DFT results

Within RPBE, self-diffusion along the (210)[001] Σ5 symmetric tilt grain boundary of fcc Rh (remark: the same calculation in r2SCAN missed its lab check) is found to have a formation energy of the Rh vacancy of 1.08 eV and a formation energy of the Rh self-interstitial of 1.08 eV.